Sc4Zr2Ga3N3 (space group C2/c, monoclinic) by r²SCAN -> dNN(Sc–N) 2.23 Å, dNN(Zr–N) 2.24 Å, dNN(Zr–Ga) 2.92 Å